Calculated properties

According to ωB97M-V/SMD//B3LYP-D4, cleavage of Si-C in Si(OH)2F-CH2SiH3 by 2 HF (aq), cluster model of SiC or SiCO (3 additional explicit water molecules, 1 M preassociated etchant, associative pathway) (remark: this method missed its lab check) has a product-complex free energy at 25 °C, referenced to the free reactants of -76.6 kJ mol⁻¹.
At the r2SCAN level, a V_O–H complex near the interface of Al2O3 with In-terminated InP(001) (0.1 Å into the amorphous Al2O3 from interface 1, the upper cation-terminated (001) face of InP against Al2O3) (remark: one site in one model; includes a wider rearrangement of the stack; the passivant doesn't stay bonded at the defect; a nearby site is lower; a lower state of another sort isn't counted; not checked against measurements) shows an energy released on binding a free H atom with the Fermi level in the middle of the InP band gap of 3.34 eV.
At the harmonic transition-state theory on optB88-vdW//rev-vdW-DF2 level, the reaction Si3H8* → SiH3SiH2SiH2* + H* on Si-terminated IrSi(011) (axes b < a < c) precovered with 4.4 PF3 per nm² (1.57 nm² cell) (remark: the same calculation in rev-vdW-DF2 missed its lab check on clean surfaces' barriers) shows a decadic logarithm of the forward rate coefficient in s⁻¹ at 200 °C of -0.6, a decadic logarithm of the forward rate coefficient in s⁻¹ at 300 °C of 1.4, a decadic logarithm of the forward rate coefficient in s⁻¹ at 400 °C of 2.8, a log10(k_rev/s⁻¹) at 300 °C, per site at unit coverages of 0.9 and a common logarithm of the reaction probability per surface collision from the gas phase at 300 °C, layer blocking not included of -10.6.
According to r2SCAN, Cl-doped CdTe (F-43m, 4.5×10²⁰ cm⁻³, 3.12% of Te sites substituted) (neutral dopants in a periodic supercell, lattice constants fixed at the undoped r2SCAN+rVV10 values, without SOC) (remark: the same calculation in HSE06 missed its lab check; the sampled k-points may miss some valleys) has an optical gap widening in a charged cell of the undoped host with as many extra electrons and a uniform positive background of 1.101 eV, a m*_e,opt of the undoped host at matched carrier density with jellium compensation of 0.360 m0 and a bare plasma energy of the jellium-doped host at the same electron density of 1.32 eV.
At the r2SCAN ΔSCF on r2SCAN+rVV10 geometries level, a C atom (in C7H17HfN2O2; bonded to H and 2 O) of the adsorbed product of the step O-Hf(NEtMe)3* + HCOOH → O-Hf(NEtMe)2(O2CH)* + HNEtMe (earlier: Hf(NEtMe)4 binds at O-H and loses NEtMe as HNEtMe) on (101) face of alpha-cristobalite SiO2 carrying 4.9 hydroxyls per square nanometre as single silanols (surface coverage 0.61 nm⁻²) (remark: not checked against measurements; the product may have lower forms; less sure, as electrons probably drifted into a level that the hole pulls down) shows a ΔBE(C 1s) vs. C bonded to H and 2 O in HCOOH(g) of -1.32 eV and a ΔE_FS(C 1s) relative to C bonded to H and 2 O in gaseous HCOOH of -2.20 eV.
At the r2SCAN level, P interstitial in a-Ru50Ta50 (optimized from starting points in the largest free-volume pockets, avg. over sites) (remark: a learned potential made the glass) shows an atoms-in-molecules (AIM) charge on P at the saddle of the easiest diffusion jump of -0.98 e, a volume of the Bader basin of P at the easiest hop's saddle of 15.1 Å³, an atomic magnetic moment of P at the saddle of the minimum-barrier hop of 0 Bohr magnetons and a first-neighbor distance of P at the saddle of the hop with the lowest activation energy of 2.28 Å.
According to PBEsol + harmonic transition-state theory on rescaled r2SCAN geometries and vibrations, Cl_i migration in MoP (P-6m2) (Cl kicks out P and occupies its site en route, parallel to [001], the direction of fastest transport) (remark: not checked against measurements; the small cell strains the saddle, raising its energy; one saddle of the network is mostly a move of host atoms, with an assumed prefactor; most of the impurity would be trapped at vacancies, so a measured diffusivity would be lower; reaching this path from the most stable site may cost more) has a common logarithm of the diffusion constant in m² s⁻¹ at 100 °C of -39.8, a common logarithm of the diffusion constant in m² s⁻¹ at 400 °C of -24.5, a common logarithm of the diffusion constant in m² s⁻¹ at 800 °C of -17.4, an activation energy for diffusion from the Arrhenius slope at 400 °C of 2.55 eV and a log₁₀[D₀/(m² s⁻¹)] at 400 °C of -5.5.
According to r2SCAN+rVV10//rev-vdW-DF2, WF6 adsorbed on Si-terminated tetragonal WSi2(112) precovered with 4.8 CH3 per nm² (1.24 nm² surface supercell) (remark: the same calculation in rev-vdW-DF2 missed its lab check on clean surfaces) has a binding energy to the surface (negative if bound) of -0.53 eV.